DFT results

| compound | space group | theory | K_0 [GPa] |
|---|---|---|---|
| tetragonal InSc2Si2 | P4/mbm | GGA-PBEsol | 96 |
| tetragonal CrMn2Pt | P4/mmm | PET-OMat-S (machine-learned potential) | 120 |